pristine α-Al2O3(0001), F atom (in F5Mo; bonded to Mo, and to Al of the surface; one of 3 alike) of the adsorbed product of the step MoF6 → MoF5* + F*, 0.73 nm⁻² coverage by PBEsol ΔSCF on r²SCAN+rVV10 geometries (remark: its lab check passed, but had no case like this; the product may have lower forms; less sure, as electrons probably drifted into a level that the hole pulls down) => F 1s core-electron binding energy (CEBE) from the adsorbate-free substrate's vacuum level on a scale anchored to one measured line 690.86 eV